DFT results

We ran r2SCAN+rVV10 on Cs7Co4Se8 [C2/c] and found that its mean Bader charge (Cs) is 0.78 e, its mean Bader charge (Co) is 0.68 e and its mean Bader charge (Se) is -1.02 e.

When PrCo2As2 [I4/mmm] is calculated with r2SCAN, the quadrupole coupling size (As) is 96.9 MHz and the highest NQR line (As) is 48.5 MHz.